Simulation summary

rock salt AlN with Ca on 8.33% of the cation sites and Ti on 8.33% of the cation sites, stress-free, one quasi-random Al40Ca4Ti4N48 cell by PBEsol (remark: not checked against measurements) -> a-axis lattice constant 4.139 Å
polar orthorhombic (Pca21) HfO2 with Mg on 3.12% of the cation sites and compensating vacancies on 1.56% of the O sites, (111) film at +2% biaxial strain, one quasi-random Hf31MgO63 cell by r2SCAN (remark: not checked against measurements) -> a-axis lattice constant 5.295 Å, b-axis lattice constant 5.072 Å, c-axis length 5.098 Å
polar orthorhombic (Pca21) HfO2 with Ce on 6.25% of the cation sites, (111) film at -1% biaxial strain, one quasi-random Hf30Ce2O64 cell by r²SCAN+rVV10 (remark: not checked against measurements) -> a-axis lattice constant 5.224 Å, b-axis lattice constant 5.032 Å, c-axis length 5.061 Å
layered hexagonal (held flat) Al0.67Sc0.33N with Ga on 25% of the cation sites, stress-free, one quasi-random Al20Sc16Ga12N48 cell by LDA -> a-axis lattice constant 3.415 Å, c-axis length 4.323 Å
polar orthorhombic (space group No. 29) Hf₀.₅Zr₀.₅O₂ co-substituted with Y (6.25% of cation sites) and Sc (6.25% of cation sites) plus compensating O-site vacancies (3.12% of O sites), fully relaxed, single Hf₁₄Zr₁₄Y₂Sc₂O₆₂ SQS by PBEsol (remark: not checked against measurements; the polar phase is strongly distorted) -> a-axis lattice constant 5.195 Å, b-axis lattice constant 5.071 Å, c-axis length 5.091 Å
MgO (Fm-3m) by r2SCAN -> cell parameter a 4.195 Å; vs experiment: a = 4.21 Å (face-centered cubic, single crystal)
zb-GaN:Lu with Lu on 25% of cation sites, fully relaxed, single Ga₃₆Lu₁₂N₄₈ SQS by PBEsol (remark: not checked against measurements) -> a-axis lattice constant 4.644 Å
ZrO₂:Nd (Pca2₁, 6.25% cation-site substitution, 1.56% of O sites vacant for charge balance), (111)-oriented film at 0% biaxial strain, single Zr₃₀Nd₂O₆₃ special quasirandom structure by LDA (remark: not checked against measurements) -> a-axis lattice constant 5.228 Å, b-axis lattice constant 5.040 Å, c-axis length 5.075 Å
B2 RhAl (Pm-3m) by r2SCAN -> cell parameter a 2.9785 Å; vs experiment: a = 2.981 Å (B2)
V₂CAs MAX phase by r2SCAN -> cell parameter a 3.109 Å, unit cell dimension c 11.252 Å; vs experiment: a = 3.11, c = 11.3 Å (MAX phase)
zinc blende GaN with In on 50% of the cation sites, stress-free, one quasi-random Ga24In24N48 cell by PBEsol (remark: not checked against measurements) -> a-axis lattice constant 4.739 Å
rock-salt GaN co-doped with 12.5 at.% Mg and 12.5 at.% Si (cation basis), fully relaxed, single Ga₃₆Mg₆Si₆N₄₈ SQS by LDA (remark: not checked against measurements) -> a-axis lattice constant 4.161 Å